First-principles data

## initially bare TiN(100), then modified (N replaced by 2 O: 8.4 per nm²), recoil ejection of O from the surface, topmost O, bonded to 2 Ti atoms of the slab, initial velocity along the outward normal, 0.71 nm² supercell, T = 0 K
r2SCAN meta-GGA results
mean length of its O-Ti bonds to the surface (before the kick): 1.83 Å
Bader partial charge on the recoil oxygen atom before it is kicked: -1.13 e
pre-recoil average Bader net charge of the titanium atoms bonded to it: 2.14 e